DFT results

At the r2SCAN+rVV10//rev-vdW-DF2 level, the loss of one Cl atom from adsorbed MoOCl$_4$ to the Mo(110) surface, leaving MoOCl$_3$* and Cl*, at a CH$_3$ precoverage of 7.1 per nm² (A = 1.12 nm²) (remark: the same calculation in rev-vdW-DF2 missed its lab check on clean surfaces' barriers; the layer rearranges into a higher form than its reference, and a lower one may exist; the barrier may be too high, as the path starts above the reactants' lowest state) shows an E$_a$ from the adsorbed reactant of 0.77 eV.
At the rev-vdW-DF2 level, the dissociation of adsorbed cyclo[C(CH$_2$CH$_3$)(O)CHCHCHCH] into adsorbed EtCp and adsorbed O on the Rh(111) surface (remark: this method missed its lab check) shows an E$_a$ from the adsorbed reactant of 0.39 eV.
According to optB88-vdW//rev-vdW-DF2, NO* dissociation to N* and O* on the Ru(10$\bar{1}$1) surface (remark: the same calculation in rev-vdW-DF2 missed its lab check) has an E$_a$ from the adsorbed reactant of 0.12 eV.
According to optB88-vdW//rev-vdW-DF2, the reaction Ti(CH3CH(CH3)O)3* → Ti(CH3CH(CH3)O)2* + CH3CH(CH3)O* on Si-terminated C49-TiSi2(021) (axes a < c < b) (remark: the same calculation in rev-vdW-DF2 missed its lab check) has an E$_a$ from the adsorbed reactant of 0.43 eV.